Zr6PtBi2 [P-62m, #189] / r2SCAN / Zr 4d orbital occupancy per atom 3.1 / mean energy of the filled zirconium 4d states measured from the Fermi level -1.74 eV / Pt 5d orbital occupancy per atom 8.7 / mean energy of the filled platinum 5d states measured from the Fermi level -4.34 eV / Bi 6s orbital occupancy per atom 1.6 / mean energy of the filled bismuth 6s states measured from the Fermi level -11.79 eV
SmAgSi [P-62m] / r2SCAN / Sm 5d orbital occupancy per atom 2.2 / mean energy of the filled samarium 5d states measured from the Fermi level -2.40 eV / Ag 4d orbital occupancy per atom 9.7 / mean energy of the filled silver 4d states measured from the Fermi level -5.10 eV / Si 3p orbital occupancy per atom 3.2 / mean energy of the filled silicon 3p states measured from the Fermi level -2.22 eV
K2AgRhCl6 [P-3m1, #164] / r2SCAN+rVV10 / K 3p orbital occupancy per atom 6.0 / barycentre of the filled part of the K 3p band referenced to the valence band edge Ev -12.87 eV / Ag 4d orbital occupancy per atom 9.9 / barycentre of the filled part of the Ag 4d band referenced to the valence band edge Ev -1.87 eV / Rh 4d orbital occupancy per atom 7.6 / barycentre of the filled part of the Rh 4d band referenced to the valence band edge Ev -2.38 eV
Ti4Pd5Al [Pmmm, #47] / r2SCAN / Ti 3d orbital occupancy per atom 2.8 / mean energy of the filled titanium 3d states measured from the Fermi level -1.85 eV / Pd 4d orbital occupancy per atom 9.2 / mean energy of the filled palladium 4d states measured from the Fermi level -3.91 eV / Al 3p orbital occupancy per atom 2.3 / mean energy of the filled aluminum 3p states measured from the Fermi level -3.71 eV
Mn22AlC6 [Fm-3m, #225] / r2SCAN / Mn 3d orbital occupancy per atom 5.7 / mean energy of the filled manganese 3d states measured from the Fermi level -2.89 eV / Al 3p orbital occupancy per atom 2.6 / mean energy of the filled aluminum 3p states measured from the Fermi level -3.83 eV / C 2p orbital occupancy per atom 3.5 / mean energy of the filled carbon 2p states measured from the Fermi level -5.34 eV
TiV2AuN [P4/mmm, #123] / r2SCAN / N 2p orbital occupancy per atom 4.2 / mean energy of the filled nitrogen 2p states measured from the Fermi level -5.76 eV
CsRb2CeF6 [P21/c, #14] / r2SCAN+U / Ce 4f orbital occupancy per atom 1.2 / barycentre of the filled part of the Ce 4f band referenced to the valence band edge Ev -0.48 eV / F 2p orbital occupancy per atom 5.7 / barycentre of the filled part of the F 2p band referenced to the valence band edge Ev -5.25 eV
Ca6RhAg2 [P-62m] / r2SCAN / Rh 4d orbital occupancy per atom 9.1 / mean energy of the filled rhodium 4d states measured from the Fermi level -1.89 eV / Ag 4d orbital occupancy per atom 9.9 / mean energy of the filled silver 4d states measured from the Fermi level -5.00 eV
Cs2Ac2PaS6 [C2/m, #12] / r2SCAN+rVV10 / Pa 5f orbital occupancy per atom 1.8 / barycentre of the filled part of the Pa 5f band referenced to the valence band edge Ev -1.23 eV / S 3p orbital occupancy per atom 4.7 / barycentre of the filled part of the S 3p band referenced to the valence band edge Ev -3.26 eV
La4Pd2Ag5 [P2/m] / r2SCAN / La 5d orbital occupancy per atom 2.2 / mean energy of the filled lanthanum 5d states measured from the Fermi level -2.16 eV / La 4f orbital occupancy per atom 0.2 / mean energy of the filled lanthanum 4f states measured from the Fermi level -2.33 eV / Pd 4d orbital occupancy per atom 9.2 / mean energy of the filled palladium 4d states measured from the Fermi level -3.48 eV
IrCuZn2 [P4/mmm, #123] / r2SCAN / Ir 5d orbital occupancy per atom 8.6 / mean energy of the filled iridium 5d states measured from the Fermi level -2.74 eV / Cu 3d orbital occupancy per atom 9.8 / mean energy of the filled copper 3d states measured from the Fermi level -3.30 eV / Zn 3d orbital occupancy per atom 10 / mean energy of the filled zinc 3d states measured from the Fermi level -7.66 eV
LiY2MnS5 [Cmc21, #36] / r2SCAN / Y 4d orbital occupancy per atom 1.8 / Mn 3d orbital occupancy per atom 5.4 / barycentre of the filled part of the Mn 3d band referenced to the valence band edge Ev -2.82 eV / S 3p orbital occupancy per atom 4.8 / barycentre of the filled part of the S 3p band referenced to the valence band edge Ev -2.56 eV
Y3Mg3PtGa2 [P-62m, #189] / r2SCAN / Ga 4p orbital occupancy per atom 3.0 / mean energy of the filled gallium 4p states measured from the Fermi level -1.41 eV
PrAgSn [P63mc, #186] / r2SCAN / Sn 5p orbital occupancy per atom 3.2 / mean energy of the filled tin 5p states measured from the Fermi level -2.21 eV
Ta4Nb2Au3C3 [C2/c, #15] / r2SCAN / Ta 5d orbital occupancy per atom 3.9 / mean energy of the filled tantalum 5d states measured from the Fermi level -3.45 eV / Nb 4d orbital occupancy per atom 4.1 / mean energy of the filled niobium 4d states measured from the Fermi level -3.23 eV / Au 5d orbital occupancy per atom 9.5 / mean energy of the filled gold 5d states measured from the Fermi level -4.89 eV
Mn2Ni3Ga [P-3m1, #164] / r2SCAN / Mn 3d orbital occupancy per atom 5.6 / mean energy of the filled manganese 3d states measured from the Fermi level -3.04 eV / Ni 3d orbital occupancy per atom 8.8 / mean energy of the filled nickel 3d states measured from the Fermi level -2.63 eV / Ga 4s orbital occupancy per atom 1.3 / mean energy of the filled gallium 4s states measured from the Fermi level -7.80 eV
LuAgO2 [P63/mmc, #194] / r2SCAN / Ag 4d orbital occupancy per atom 9.7 / barycentre of the filled part of the Ag 4d band referenced to the valence band edge Ev -2.63 eV / Lu 5d orbital occupancy per atom 1.2 / barycentre of the filled part of the Lu 5d band referenced to the valence band edge Ev -3.18 eV / Lu 4f orbital occupancy per atom 14 / barycentre of the filled part of the Lu 4f band referenced to the valence band edge Ev -2.15 eV
Ba2Pt4Zn3Ge [P-4m2, #115] / r2SCAN / Ba 5p orbital occupancy per atom 6.0 / mean energy of the filled barium 5p states measured from the Fermi level -13.25 eV / Pt 5d orbital occupancy per atom 9.3 / mean energy of the filled platinum 5d states measured from the Fermi level -3.09 eV / Zn 3d orbital occupancy per atom 10 / mean energy of the filled zinc 3d states measured from the Fermi level -7.25 eV
CaZnSiO4·H2O [Cc] / r2SCAN / O 2p orbital occupancy per atom 5.2 / barycentre of the filled part of the O 2p band referenced to the valence band edge Ev -2.52 eV
NiTiMoO6 [P42nm, #102] / r2SCAN+U / O 2p orbital occupancy per atom 4.9 / barycentre of the filled part of the O 2p band referenced to the valence band edge Ev -2.94 eV
Na5CaTaP4 [Cc, #9] / r2SCAN / Ta 5d orbital occupancy per atom 3.9 / P 3p orbital occupancy per atom 4.4 / barycentre of the filled part of the P 3p band referenced to the valence band edge Ev -1.42 eV
Cs2CuAmCl6 [Fm-3m, #225] / r2SCAN+rVV10 / Cs 5p orbital occupancy per atom 6.0 / mean energy of the filled cesium 5p states measured from the Fermi level -8.31 eV / Cu 3d orbital occupancy per atom 9.7 / mean energy of the filled copper 3d states measured from the Fermi level -1.28 eV / Am 6d orbital occupancy per atom 1.8 / Am 5f orbital occupancy per atom 6.5
PaIrPd2 [P4/mmm, #123] / r2SCAN / Pa 6d orbital occupancy per atom 3.1 / mean energy of the filled protactinium 6d states measured from the Fermi level -4.42 eV / Pa 5f orbital occupancy per atom 1.7 / mean energy of the filled protactinium 5f states measured from the Fermi level -2.94 eV / Ir 5d orbital occupancy per atom 7.9 / mean energy of the filled iridium 5d states measured from the Fermi level -3.58 eV
C14H14Cl2FeN3O3 [P-1] / r2SCAN+rVV10 / N 2p orbital occupancy per atom 3.6 / barycentre of the filled part of the N 2p band referenced to the valence band edge Ev -4.48 eV / H 1s orbital occupancy per atom 0.7 / barycentre of the filled part of the H 1s band referenced to the valence band edge Ev -5.54 eV / Fe 3d orbital occupancy per atom 5.8 / barycentre of the filled part of the Fe 3d band referenced to the valence band edge Ev -4.07 eV
Rh2SiSb [P21/m, #11] / r2SCAN / Sb 5p orbital occupancy per atom 3.2 / mean energy of the filled antimony 5p states measured from the Fermi level -4.29 eV
VNi4Pt4 [I4/mmm, #139] / r2SCAN / V 3d orbital occupancy per atom 3.8 / mean energy of the filled vanadium 3d states measured from the Fermi level -3.09 eV / Ni 3d orbital occupancy per atom 8.8 / mean energy of the filled nickel 3d states measured from the Fermi level -2.12 eV / Pt 5d orbital occupancy per atom 9.0 / mean energy of the filled platinum 5d states measured from the Fermi level -3.91 eV
C4H32Ca3O26P2 [P-1] / r2SCAN+rVV10 / H 1s orbital occupancy per atom 0.4 / barycentre of the filled part of the H 1s band referenced to the valence band edge Ev -6.66 eV / C 2p orbital occupancy per atom 2.2 / barycentre of the filled part of the C 2p band referenced to the valence band edge Ev -5.19 eV / P 3p orbital occupancy per atom 1.3 / barycentre of the filled part of the P 3p band referenced to the valence band edge Ev -4.82 eV
MoCoP [Pnma, #62] / r2SCAN / Mo 4d orbital occupancy per atom 5.5 / mean energy of the filled molybdenum 4d states measured from the Fermi level -3.21 eV / Co 3d orbital occupancy per atom 7.9 / mean energy of the filled cobalt 3d states measured from the Fermi level -2.49 eV / P 3p orbital occupancy per atom 3.5 / mean energy of the filled phosphorus 3p states measured from the Fermi level -5.90 eV
Bi2Pd3O8 [C2/m, #12] / r2SCAN / Bi 6s orbital occupancy per atom 1.8 / barycentre of the filled part of the Bi 6s band referenced to the valence band edge Ev -9.41 eV / Bi 6p orbital occupancy per atom 1.3 / barycentre of the filled part of the Bi 6p band referenced to the valence band edge Ev -4.80 eV / Pd 4d orbital occupancy per atom 8.1 / barycentre of the filled part of the Pd 4d band referenced to the valence band edge Ev -3.93 eV
Ba4MgGe2N6 [Fddd, #70] / r2SCAN / Ba 5p orbital occupancy per atom 5.9 / barycentre of the filled part of the Ba 5p band referenced to the valence band edge Ev -12.15 eV / Ge 4s orbital occupancy per atom 1.0 / barycentre of the filled part of the Ge 4s band referenced to the valence band edge Ev -10.08 eV / Ge 4p orbital occupancy per atom 1.3 / barycentre of the filled part of the Ge 4p band referenced to the valence band edge Ev -3.30 eV
Ti6AuSn [Pm-3] / r2SCAN / Sn 5p orbital occupancy per atom 3.3 / mean energy of the filled tin 5p states measured from the Fermi level -3.19 eV
Rb4NaNp3O12 [I4/mmm, #139] / r2SCAN+U / O 2p orbital occupancy per atom 4.6 / barycentre of the filled part of the O 2p band referenced to the valence band edge Ev -1.98 eV